Simulation summary

- Hf4SnS6Se4 (P3m1), pressure: 0.5 GPa: rev-vdW-DF2 calculated Eg 0.4 eV
- Ga3AlPAs3 (P3m1): B3PW91 calculated Eg 2.1 eV